Simulation summary

When an AlIrRuZr(110) slab (F4̄3m) (film thickness 6.6 Å) is calculated with r2SCAN, the calculated band-gap energy is 0.00 eV. When a CoIrGe₂(110) slab (Fm3̄m) (film thickness 4.2 Å) is calculated with HSE06, the net spin moment is 0.50 μB per atom. We ran HSE12s on the (10-10) surface of Ti6ZnAs2 (P-62m) (11.9 Å film) (remark: doubtful: it includes the strain energy of another functional's geometry) and found that its γ_surf is 2.15 J m⁻². When a Zn(In) center in In₂AuSc₃ (P4/mmm) (1/8 substitution) is calculated with r2SCAN+SOC (remark: doubtful: it includes the strain energy of another functional's geometry), the ΔE_sub is 0.30 eV. We ran r2SCAN on a neutral Al vacancy (8-fold site) in Y2Pt4NiAl3 (P-4m2) (30-atom cell, from the pure elements) and found that its formation enthalpy is 2.32 eV. When Sn₄TaTi (I4/mcm) is calculated with PBEsol, the density of states N(E) averaged over approximately E_F ± 0.4 eV is 0.666 states/eV per atom. When a (100) film of InPd₂Y₂ (thickness ≈ 8 Å, Pt substituted for the outermost Pd) is calculated with HSE06, the electron work function is 3.09 eV. We ran PBEsol on a neutral Va(B) center in Pt₅B₂ (P1̄) (cell size N_atoms = 28) and found that its density of states N(E) averaged over approximately E_F ± 0.4 eV is 0.413 states/eV per atom.